Crystal	Functional	Remark	Work of separation [J/m²]
cubic YMg (110) deposited on orthorhombic La₂TiO₅ (010)	r2SCAN+rVV10	this method failed a lab check: work of separation	1.47